| crystal | space group | case | theory | result |
|---|---|---|---|---|
| AlB2-type zirconium diboride | - | - | MS2 | density of states within about 0.4 eV of the Fermi level 0.103 states/eV per atom |
| TaAu | P4/nmm | 4 + 4 superlattice | rMS-RPBEl | density of states within about 0.4 eV of the Fermi level 0.582 states/eV per atom |
| RbIr2As2 | I4/mmm | - | DFT (LDA) | density of states within about 0.4 eV of the Fermi level 0.304 states/eV per atom |
| hexagonal TaNb2C3 | P-6m2 | fixed TaMo2C3 cell | AM05 | density of states within about 0.4 eV of the Fermi level 0.687 states/eV per atom |
| tetragonal Co4Pd3Pt | I4/mmm | - | DFT (r2SCAN) | density of states within about 0.4 eV of the Fermi level 0.857 states/eV per atom; spin polarisation near the Fermi level -68.90 %; highest zone-centre vibration of the computed cell 256.0 cm⁻¹; largest spin moment on one atom 2.202 μB |
| monoclinic CoCu2Ni | C2/m | - | DFT (PBEsol) | density of states within about 0.4 eV of the Fermi level 0.975 states/eV per atom; spin polarisation near the Fermi level -49.21 %; highest zone-centre vibration of the computed cell 297.1 cm⁻¹; largest spin moment on one atom 1.601 μB; energy of mixing from CoNi3 and CoCu3 in the R-3m structure 28.87 meV/atom |
| monoclinic La4RuIrAg2 | Pm | - | r²SCAN+rVV10 | density of states within about 0.4 eV of the Fermi level 0.634 states/eV per atom |
| monoclinic ordered PbGe1.5Si1.5 | Pm | - | DFT (PBEsol) | density of states within about 0.4 eV of the Fermi level 0.151 states/eV per atom; shear modulus (Hill average) 32.60 GPa; Young's modulus (Hill average) 82.37 GPa; highest zone-centre vibration of the computed cell 381.6 cm⁻¹; Poisson's ratio (Hill average) 0.263; longitudinal speed of sound in a polycrystal 4.157 km/s |
| tetragonal Hf2RuZn | P4/mmm | - | DFT (r2SCAN) | density of states within about 0.4 eV of the Fermi level 0.390 states/eV per atom |
| L12 CrPd3 | - | -1.5% [001] uniaxial strain, lateral dimensions fixed | DFT (PBEsol) | density of states within about 0.4 eV of the Fermi level 1.135 states/eV per atom; highest zone-centre vibration of the computed cell 268.5 cm⁻¹; largest spin moment on one atom 2.971 μB; energy relative to the unstrained cell 2.493 meV/atom; uniaxial stress, positive in tension -3.921 GPa |
| tetragonal TaRh2Al3 | P4/mmm | - | optB86b-vdW | density of states within about 0.4 eV of the Fermi level 0.360 states/eV per atom |
| trigonal GaB2N2Sb | P3m1 | - | LAK | density of states within about 0.4 eV of the Fermi level 0.139 states/eV per atom |
| rhombohedral Mg2AlB6 | R-3m | - | BEEF-vdW | density of states within about 0.4 eV of the Fermi level 0.170 states/eV per atom; energy of mixing from AlB2 and MgB2 in the P6/mmm structure -22.26 meV/atom |
| cubic antiperovskite Fe3ZnC | - | - | r²SCAN+rVV10 | density of states within about 0.4 eV of the Fermi level 0.783 states/eV per atom; spin polarisation near the Fermi level -58.36 %; largest spin moment on one atom 2.370 μB |
| hexagonal Ta4Nb3 | P6/mmm | - | rSCAN | density of states within about 0.4 eV of the Fermi level 0.911 states/eV per atom |
| tetragonal PdCuSn4 | P4/mmm | - | WC | density of states within about 0.4 eV of the Fermi level 0.417 states/eV per atom |